ZrTaCo2Ni2 (Imm2); r²SCAN; ZrTaCo4–ZrTaNi4 mixing energy (F-43m endmembers as reference) 19.63 meV atom⁻¹